Computed values

We ran ensemble Monte Carlo (on r²SCAN's valleys corrected by HSE06) on CaBi2O6 (P-31m) (bands: hse06, direction: fastest, kelvin: 300, field: 300, length: 50) and found that its maximum drift velocity of electrons is 1.78 10⁷ cm/s, its field at which electrons reach 90% of their maximum velocity is 290 kV/cm, its drift velocity of electrons at 300 kV/cm is 1.63 10⁷ cm/s, its mean energy of electrons at 300 kV/cm is 0.143 eV, its mean velocity of electrons over their first 50 nm at 300 kV/cm is 1.59 10⁷ cm/s and its electron mobility along the field by Monte Carlo is 160 cm²/(V s).

When ordered Hg0.5Zn0.5Se0.5S0.5 (I212121, no. 24) (bands: r2scan, direction: fastest, kelvin: 300, field: 100, length: 50) is calculated with Monte Carlo on r²SCAN's valleys, the maximum drift velocity of electrons is 2.10 10⁷ cm/s, the field at which electrons reach 90% of their maximum velocity is 17 kV/cm, the mean velocity of electrons over their first 50 nm at 100 kV/cm is 4.22 10⁷ cm/s and the electron mobility along the field by Monte Carlo is 1300 cm²/(V s).

We ran ensemble Monte Carlo (on r²SCAN's valleys corrected by HSE06) on Ag2SiS3 (Imm2, no. 44) (bands: hse06, direction: fastest, kelvin: 300, field: 100, length: 50) and found that its maximum drift velocity of electrons is 1.25 10⁷ cm/s, its field at which electrons reach 90% of their maximum velocity is 40 kV/cm, its drift velocity of electrons at 100 kV/cm is 1.22 10⁷ cm/s, its mean energy of electrons at 100 kV/cm is 0.173 eV, its mean velocity of electrons over their first 50 nm at 100 kV/cm is 1.44 10⁷ cm/s and its electron mobility along the field by Monte Carlo is 470 cm²/(V s).

When HfSn3O8 (P2/m, no. 10) (bands: hse06, direction: fastest, kelvin: 300, field: 300, length: 50) is calculated with ensemble Monte Carlo (on r²SCAN's valleys corrected by HSE06), the maximum drift velocity of electrons is 2.54 10⁷ cm/s, the field at which electrons reach 90% of their maximum velocity is 330 kV/cm, the field at the electrons' peak velocity is 460 kV/cm, the fall of the electrons' velocity between the field of its maximum and twice that field is 31 %, the drift velocity of electrons at 300 kV/cm is 2.17 10⁷ cm/s and the mean energy of electrons at 300 kV/cm is 0.163 eV.